Calculated properties

DFT (r2SCAN) gives Zr14Na6N21 in P-3 a density of 5.20 g/cm3, a ΔE vs. competing phases of 52 meV atom⁻¹, a cohesion energy of 6.11 eV atom⁻¹ and a density of states at the Fermi level of 0.29 per eV per atom. DFT (r2SCAN) gives Mn3Fe4Co9 in Pm-3m a density of 8.25 g/cm3, a ΔE vs. competing phases of 0 meV atom⁻¹, a cohesion energy of 4.63 eV atom⁻¹ and a density of states at the Fermi level of 0.20 per eV per atom. DFT (r2SCAN) gives Re3Ca2O12 in C2/c a mean atomic volume of 14.2 Å³ per atom. DFT (r2SCAN) predicts that the La5Si3(001) surface in I4/mcm has a surface energy per unit area of 0.78 J m-2. DFT (r2SCAN) gives Cr2O5Te in P-1 a theoretical band gap of 1.42 eV. DFT (r2SCAN) predicts that the Al9Rh3Sc2(31-1) surface in C2/c (remark: perhaps lowered by a distortion) has a surface energy per unit area of 1.68 J m-2. DFT (r2SCAN) gives BiCuCl4 in P21/c a bulk modulus B of 12 GPa. HSE06+D3 predicts that bismuth zinc oxyborate in P-42_1m has a net spin moment of 0.00 μB per atom.